At the r²SCAN level, HfMoN2 [P4/mmm] shows a density of 11.59 g/cm³, a mean distance to the nearest neighbour of 2.208 Å, a lattice constant a of 3.122 Å, a lattice constant c of 4.445 Å and a mean distance from the Hf site to its 6 nearest neighbours of 2.213 Å.
According to GW (G₀W₀@PBE), ZnSiN2 [R3m] has a calculated band gap of 1.81 eV.
According to WC, Sc2S2Se [I-4m2] (at 1.5 GPa) has a calculated smallest direct gap of 0.466 eV.
At the AM05 level, TiNi [P-6m2] shows a density of states within about 0.2 eV of the Fermi level of 1.353 states/eV per atom and a mean Fermi velocity of 2.193 10⁵ m/s.
According to r²SCAN, ZrCuSi2 [P4/nmm] (-1% biaxial strain in the (001) plane) has a volume of 15.3 Å³/atom.
According to GGA-PBEsol, a 2D sheet of ScSbSeTe2 (+1% biaxial strain in its plane) has a lowest optical phonon at the zone centre (negative if imaginary) of 52.59 cm⁻¹.
At the PBE+D3(BJ) level, ordered Si0.5Ge2.5N4 [Pm] (-1% biaxial strain in the (010) plane) shows a hole mass (harmonic mean over directions) of 1.508 m_e.
At the PET-OMat-S (machine-learned potential) level, EuPd2As2 [P4/mmm] (remark: without LO-TO splitting) shows a top optical phonon of 208 cm-1.
At the LDA level, HfNiSi [F-43m] (-3% biaxial strain in the (001) plane) (remark: doubtful) shows a mean electron mass of 0.65 m_e.
At the GGA-PBEsol level, ordered Na0.5Li0.5TaO3 [Pmm2] shows a calculated smallest direct gap of 2.319 eV.
At the bond-order (force field) level, Cd3SeTe2 [P3m1] (at 3 GPa) (remark: without LO-TO splitting) shows a top optical phonon of 231 cm-1.
According to GGA-PBEsol, ordered BaHf0.5Zr0.5O3 [P4/mmm] (at 3 GPa) (remark: without LO-TO splitting) has a top optical phonon of 756 cm-1.
According to HSE06@PBE, Pb2YInSe5 [Cmc21] has a calculated band gap of 1.90 eV.
At the GGA-PBEsol level, Zr3MoN4 [Cmmm] (at 3 GPa) shows a calculated band gap of 0.00 eV.
According to GGA-PBE, ordered Ba0.5Sr0.5FCl [Imma] (+0.75% uniaxial strain along [001]) has a volume of 22.5 Å³/atom.
According to GGA-PBEsol, SrSnTi2Se6 [P4/mmm] (at 3 GPa) (remark: doubtful) has a density of states within about 0.2 eV of the Fermi level of 0.371 states/eV per atom.